Computed values

- cubic NbRuSr₂O₆ (Fm3̄m, #225), Pd_Ru defect, substituted fraction x = 1/4: rSCAN electronic DOS in a window of about ±0.4 eV centered on the Fermi energy 0.263 states/eV per atom
- orthorhombic AlCoNb (Amm2, #38), neutral Co_Nb defect (next to 5 Al, 7 Co and 4 Nb), calculated in a cell of 36 atoms: DFT-PBEsol electronic DOS in a window of about ±0.4 eV centered on the Fermi energy 0.946 states/eV per atom, spin polarization P close to the Fermi level -2.14 %, cell spin magnetic moment 0.691 Bohr magnetons, maximum local spin moment 0.594 Bohr magnetons
- Co7Ag (Cm): DFT-PBEsol electronic DOS in a window of about ±0.4 eV centered on the Fermi energy 0.988 states/eV per atom, spin polarization P close to the Fermi level -60.91 %, maximum local spin moment 1.681 Bohr magnetons
- Pt4Au4MgAg7 (R3m): BEEF-vdW (remark: doubtful) electronic DOS in a window of about ±0.4 eV centered on the Fermi energy 0.398 states/eV per atom
- Sc4BiSb2 (I-42d), neutral Sb vacancy, 28-atom cell: DFT-PBEsol electronic DOS in a window of about ±0.4 eV centered on the Fermi energy 1.083 states/eV per atom
- trigonal MoW₂TaP₄ (P3m1, #156), Bi_W defect (site 1 of 2), substituted fraction x = 1/8: DFT-r2SCAN electronic DOS in a window of about ±0.4 eV centered on the Fermi energy 0.380 states/eV per atom
- monoclinic In₃Zn₈La₃ (C2/m, #12), neutral Oᵢ defect, calculated in a cell of 28 atoms: DFT-r2SCAN electronic DOS in a window of about ±0.4 eV centered on the Fermi energy 0.421 states/eV per atom
- Ti6Rh7Al16 (Fm-3m), Pt substituting for Rh (site 1 of 2), 1 in 7: DFT-r2SCAN electronic DOS in a window of about ±0.4 eV centered on the Fermi energy 0.462 states/eV per atom
- cubic Ir₇Nb (Fm3̄m, #225), neutral Cᵢ defect, calculated in a cell of 32 atoms: DFT (LDA) electronic DOS in a window of about ±0.4 eV centered on the Fermi energy 0.744 states/eV per atom
- cubic Co₈N (Fm3̄m, #225), P_N defect, substituted fraction x = 1/4: DFT-PBEsol electronic DOS in a window of about ±0.4 eV centered on the Fermi energy 1.089 states/eV per atom, spin polarization P close to the Fermi level -51.43 %, cell spin magnetic moment 43.05 Bohr magnetons, maximum local spin moment 1.903 Bohr magnetons
- tetragonal CoRhSr₂Si₂ (P4̄m2, #115): DFT-r2SCAN electronic DOS in a window of about ±0.4 eV centered on the Fermi energy 0.496 states/eV per atom
- AgNiTe2 (R-3m), Co substituting for Ag, 1 in 7: SOGGA electronic DOS in a window of about ±0.4 eV centered on the Fermi energy 0.539 states/eV per atom